Computed values

At the harmonic transition-state theory on r²SCAN+rVV10//rev-vdW-DF2 level, the reaction Ti(N(CH3)2)* → Ti* + N(CH3)2* on Si-terminated C54-TiSi2(111) (remark: the same calculation in rev-vdW-DF2 missed its lab check on barriers; the saddle has no imaginary mode on a rigid slab; the surface itself rearranges) shows a log10 k_fwd (s⁻¹) at 200 °C of -2.5, a log10 k_fwd (s⁻¹) at 300 °C of -0.1, a log10 k_fwd (s⁻¹) at 400 °C of 1.6 and a log10 of the reverse reaction rate per site in s⁻¹ at unit coverages and 300 °C of 5.0.
According to harmonic transition-state theory on optB88-vdW//rev-vdW-DF2, SiH₄* → SiH₃* + H* on Mo(110) precovered with 2.9 (CH₃)₃CN/nm² (lateral cell area: 1.75 nm²) (remark: the same calculation in rev-vdW-DF2 missed its lab check on clean surfaces' barriers; it may split as it lands) has a log10 k_fwd (s⁻¹) at 200 °C of 11.2, a log10 k_fwd (s⁻¹) at 300 °C of 11.5 and a log10 k_fwd (s⁻¹) at 400 °C of 11.7.
At the harmonic transition-state theory on optB88-vdW//rev-vdW-DF2 level, (CH₃)₃CN* → CH₃C(CH₂)(CH₃)N* + H* on the Al-terminated Al₃Ta(110) surface (remark: the same calculation in rev-vdW-DF2 missed its lab check on barriers) shows a log10 k_fwd (s⁻¹) at 200 °C of -6.7, a log10 k_fwd (s⁻¹) at 300 °C of -3.4, a log10 k_fwd (s⁻¹) at 400 °C of -1.0 and a log10 of the reverse reaction rate per site in s⁻¹ at unit coverages and 300 °C of 3.6.
According to harmonic transition-state theory on r²SCAN+rVV10//rev-vdW-DF2, the reaction Ir(cyclo[C(CHCH3)CHCHCHCH])* → Ir* + cyclo[C(CHCH3)CHCHCHCH]* on Ir(211) (remark: the same calculation in rev-vdW-DF2 missed its lab check on barriers; the saddle has no imaginary mode on a rigid slab) has a log10 k_fwd (s⁻¹) at 200 °C of 1.8, a log10 k_fwd (s⁻¹) at 300 °C of 3.8, a log10 k_fwd (s⁻¹) at 400 °C of 5.1 and a log10 of the reverse reaction rate per site in s⁻¹ at unit coverages and 300 °C of 7.1.
According to harmonic transition-state theory on r²SCAN+rVV10//rev-vdW-DF2, the reaction cymene* → cyclo[C(C(CH3)2)CHCHC(CH3)CHCH]* + H* on Ru(10-11) (cymene: p-cymene) (remark: the same calculation in rev-vdW-DF2 missed its lab check on barriers) has a log10 k_fwd (s⁻¹) at 200 °C of 13.0, a log10 k_fwd (s⁻¹) at 300 °C of 12.9, a log10 k_fwd (s⁻¹) at 400 °C of 12.9, a log10 of the reverse reaction rate per site in s⁻¹ at unit coverages and 300 °C of 6.7 and a log10 of the reactive sticking probability at 300 °C of 0.0.
At the harmonic transition-state theory on RPBE//rev-vdW-DF2 level, the reaction Rh(C2H4)2(Cp)* → Rh(cyclo[CCHCHCHCH])(C2H4)2* + H* on Rh(111) precovered with 10.2 O per nm² (lateral cell area: 1.57 nm²) (remark: includes a transfer of charge that depends on the cell, and is probably overstated; may be too fast, as any rise to the separated fragments isn't counted; the reactant is unbound in this method, so this means little) shows a log10 k_fwd (s⁻¹) at 200 °C of 4.8, a log10 k_fwd (s⁻¹) at 300 °C of 6.2 and a log10 k_fwd (s⁻¹) at 400 °C of 7.2.
At the harmonic transition-state theory on r²SCAN+rVV10//rev-vdW-DF2 level, Al(CH₃)₂Cl₂* → Al(CH₃)₂Cl* + Cl* on the Al-terminated Al₃Ti(110) surface (remark: the same calculation in rev-vdW-DF2 missed its lab check on barriers; the saddle is mainly another motion than the bond's breaking) shows a log10 k_fwd (s⁻¹) at 200 °C of 7.1, a log10 k_fwd (s⁻¹) at 300 °C of 8.1 and a log10 k_fwd (s⁻¹) at 400 °C of 8.7.
According to harmonic transition-state theory on RPBE//rev-vdW-DF2, the elementary step SiCl₂I₂* → SiCl₂I* + I* on Si-terminated MoSi₂(101̄1) (hexagonal phase) (remark: the surface itself rearranges; the reactant is unbound in this method, so this means little) has a log10 k_fwd (s⁻¹) at 200 °C of 4.1, a log10 k_fwd (s⁻¹) at 300 °C of 5.5 and a log10 k_fwd (s⁻¹) at 400 °C of 6.6.
At the harmonic transition-state theory on RPBE//rev-vdW-DF2 level, Rh(CH₂CHCH₂)₃* dissociation to Rh(CH₂CHCH₂)₂(CH₂CHCH)* + H* on the RhAl(110) surface exposing both Al and Rh (remark: the barrier may be too low, as DFT didn't follow the whole path; the reactant is unbound in this method, so this means little) shows a log10 k_fwd (s⁻¹) at 200 °C of 6.4, a log10 k_fwd (s⁻¹) at 300 °C of 7.6 and a log10 k_fwd (s⁻¹) at 400 °C of 8.4.
At the harmonic transition-state theory on RPBE//rev-vdW-DF2 level, the reaction Al(CH3)(Cp)* → Al(Cp)* + CH3* on Al-terminated θ-CuAl2(001) (remark: a bond is so stretched that an adsorbate may be little more than its pieces; the barrier may be far too high, as the path may not begin at the reactant's lowest pose; the path may not begin at the reactant's pose) shows a log10 k_fwd (s⁻¹) at 200 °C of 9.7, a log10 k_fwd (s⁻¹) at 300 °C of 10.4 and a log10 k_fwd (s⁻¹) at 400 °C of 10.9.
According to harmonic transition-state theory on optB88-vdW//rev-vdW-DF2, the reaction BH2OC(CF3)(CHC(CF3)(O))* → BHOC(CF3)(CHC(CF3)(O))* + H* on Cu(111) (remark: the same calculation in rev-vdW-DF2 missed its lab check on barriers) has a log10 k_fwd (s⁻¹) at 200 °C of 10.1, a log10 k_fwd (s⁻¹) at 300 °C of 10.7, a log10 k_fwd (s⁻¹) at 400 °C of 11.1, a log10 of the reverse reaction rate per site in s⁻¹ at unit coverages and 300 °C of 10.8 and a log10 of the reactive sticking probability at 300 °C of -4.7.
According to harmonic transition-state theory on optB88-vdW//rev-vdW-DF2, the reaction TiCpCl3* → TiCl3* + (Cp)* on Si-terminated TiSi(210) (axes b < c < a) (remark: the same calculation in rev-vdW-DF2 missed its lab check on barriers; DFT didn't follow the whole path) has a log10 k_fwd (s⁻¹) at 200 °C of 5.1, a log10 k_fwd (s⁻¹) at 300 °C of 6.5, a log10 k_fwd (s⁻¹) at 400 °C of 7.5, a log10 of the reverse reaction rate per site in s⁻¹ at unit coverages and 300 °C of 3.8 and a log10 of the reactive sticking probability at 300 °C of 0.0.
At the harmonic transition-state theory on optB88-vdW//rev-vdW-DF2 level, the CH₃NH₂* → CH₃NH* + H* step on the Si-terminated PtSi(011) slab (axes b < a < c) (remark: the same calculation in rev-vdW-DF2 missed its lab check on barriers) shows a log10 k_fwd (s⁻¹) at 200 °C of 4.8, a log10 k_fwd (s⁻¹) at 300 °C of 6.2, a log10 k_fwd (s⁻¹) at 400 °C of 7.2, a log10 of the reverse reaction rate per site in s⁻¹ at unit coverages and 300 °C of -0.4 and a log10 of the reactive sticking probability at 300 °C of 0.0.
According to harmonic transition-state theory on r²SCAN+rVV10//rev-vdW-DF2, Al(C₂H₅)₃Cl(ads) + TiCl₃(ads) → Al(C₂H₅)₂Cl(ads) + Ti(C₂H₅)Cl₃(ads) on Al-terminated γ-TiAl(110) (remark: the same calculation in rev-vdW-DF2 missed its lab check on barriers; the energy of spin polarization is rev-vdW-DF2's; the barrier may be too low, as DFT didn't follow the whole path; the slab's lower magnetic state isn't used) has a log10 of the forward rate constant in s⁻¹ at 200 °C, per site at unit coverages of 8.9, a log10 of the forward rate constant in s⁻¹ at 300 °C, per site at unit coverages of 9.6 and a log10 of the forward rate constant in s⁻¹ at 400 °C, per site at unit coverages of 10.1.
At the harmonic transition-state theory on optB88-vdW//rev-vdW-DF2 level, the reaction SiH2N(C(CH3)(NCH3))(CH3)* → Me-amd* + SiH2* on Co/Si-terminated CoSi(100) (Me-amd: N,N'-dimethylacetamidinate) (remark: the same calculation in rev-vdW-DF2 missed its lab check on barriers) shows a log10 k_fwd (s⁻¹) at 200 °C of 9.6, a log10 k_fwd (s⁻¹) at 300 °C of 10.1, a log10 k_fwd (s⁻¹) at 400 °C of 10.5 and a log10 of the reverse reaction rate per site in s⁻¹ at unit coverages and 300 °C of 9.3.